Calculated properties

[harmonic transition-state theory on optB88-vdW//rev-vdW-DF2] H-transfer step from adsorbed CH2CHCCH2 to the Rh(211) surface, CH2CHCCH2* → CH2CHCCH* + H* (remark: the same calculation in rev-vdW-DF2 missed its lab check on barriers): log10 of the rate constant of the forward reaction in s⁻¹ at 200 °C = 9.2, log10 of the rate constant of the forward reaction in s⁻¹ at 300 °C = 9.9, log10 of the rate constant of the forward reaction in s⁻¹ at 400 °C = 10.4, log10 kb (s⁻¹ per site, unit coverages) at 300 °C = 5.4
[RPBE//rev-vdW-DF2] AlH2I(ads) on IrAl(110) with Al/Ir termination (remark: the same calculation in rev-vdW-DF2 missed its lab check; a bond is so stretched that an adsorbate may be little more than its pieces): ΔE_ads (negative for stable adsorption) = -3.12 eV, formation energy relative to Al(s), HI(g) and H2(g) = -3.24 eV
[PBE0-D3(BJ)//ωB97X-D3(BJ)] gas-phase dissociative ionization e⁻ + Zr(MeCp)2Me(OMe) → Zr(MeCp)2Me + OCH3⁺ (rearranged) + 2 e⁻ (remark: not checked against measurements): thermochemical reaction threshold ΔE(0 K) = 11.50 eV
[one-shot HSE06 on r2SCAN+rVV10 orbitals and geometries] vacuum-separated HfO2 (100) slab containing 6 cation planes and constructed from the antipolar orthorhombic structure (space group Pbca), Miller indices referred to a 10.0 × 5.2 × 5.0 Å cell, 2 HF adsorbed per 26 Å² surface cell on each side (remark: not checked against measurements; sensitive to the arrangement of H; the k-mesh can miss a band edge): EA (bulk band edge, mean of both faces) = 2.69 eV
[r2SCAN+rVV10//rev-vdW-DF2] reaction Co(EtCp)2(g) + 2 SiH2I2(g) → CoSi2(s) + 2 cyclo[C(CHCH3)CHCHCHCH](g) + H2(g) + 4 HI(g) (remark: this method missed its lab check, putting depositions too far uphill): ΔEel for the reaction = 3.56 eV, ΔG_rxn (200 °C, each gas at 1 bar) = 0.58 eV, ΔG_rxn (300 °C, each gas at 1 bar) = 0.06 eV, ΔG_rxn (400 °C, each gas at 1 bar) = -0.47 eV
[hybrid DFT (HSE06)] an O vacancy in amorphous Ga-Zn oxide (Ga:Zn = 1:5) (remark: a learned potential made the glass; probably too shallow; leaves out levels buried in the valence band): standard deviation among sites of the filled Kohn-Sham defect level, charge state 0 = 0.37 eV
[B2GP-PLYP-D3(BJ)//ωB97X-D3(BJ)] gas-phase dissociative electron attachment e⁻ + ZrCl3(NEtMe) → ZrCl3⁻ + NEtMe (remark: not checked against measurements; a ground state's spin is unsure; spin-contaminated): thermochemical reaction threshold ΔE(0 K) = 2.73 eV
[RPBE//rev-vdW-DF2] surface reaction AlCl(ads) + H(ads) → Al(ads) + HCl(ads) on Ir(111) (remark: this method puts whole depositions too far uphill): reaction energy relative to isolated adsorbed species, without coadsorbate interactions = 2.46 eV
[transition-state theory on ωB97M-V//r2SCAN+rVV10] amorphous SiO2 with 4.1×10¹⁴ OH/cm², reaction O-[C3H9Si]* + AlMe3 → O-AlMe2* + [C3H9Si]Me (AlMe3 = trimethylaluminium) at a full inhibitor layer of (dimethylamino)trimethylsilane (bound by SiMe3(NMe2) + H* → SiC3H9* + C2H7N; 2.8 per nm²), less one molecule per cell,, at a gas pressure of 10 Pa, in a 1.45 nm² simulation cell (remark: not checked against measurements; one patch of a glass that a learned potential made; the slab has a lower form; with estimated vibrations): log10 of the forward rate constant from the adsorbed state (s⁻¹) at 250 °C = -7.0
[transition-state theory on optB88-vdW//r2SCAN+rVV10] bare (110) face of molybdenum, MoOCl4 adsorbed on a full inhibitor layer of (dimethylamino)trimethylsilane (bound by SiMe3(NMe2) → SiC5H14N* + ½ H2; 2.0 per nm²), less one molecule per cell,, at a gas pressure of 10 Pa, in a 1.54 nm² simulation cell (remark: not checked against measurements; with estimated vibrations): log10 of the equilibrium fractional coverage by the intact molecule at 400 °C, ignoring reactions = 0.0
[r2SCAN+rVV10] (001)-oriented polar orthorhombic ZrO2 (space group Pca2_1) between short-circuited tantalum-terminated TaC(111) electrodes, thickness: 8 cation planes, electrodes: TaC (B1) strained to the film, model: abrupt single-domain, P reference: cubic fluorite (remark: not checked against measurements): lower principal value of the electrode's lattice-mismatch strain when fitted to the film (positive if stretched) = -3.6 %, maximum principal strain of the electrode matched to the film (tensile positive) = -3.4 %
[harmonic transition-state theory on r2SCAN+rVV10//rev-vdW-DF2] reaction Ti(CH3CH(CH3)O)2(NH2)* → Ti(CH3CH(CH3)O)2* + NH2* on N/Ti-terminated TiN(100) (remark: the same calculation in rev-vdW-DF2 missed its lab check on barriers): log10 of the rate constant of the forward reaction in s⁻¹ at 200 °C = -1.0, log10 of the rate constant of the forward reaction in s⁻¹ at 300 °C = 1.4, log10 of the rate constant of the forward reaction in s⁻¹ at 400 °C = 3.1, log10 kb (s⁻¹ per site, unit coverages) at 300 °C = 9.9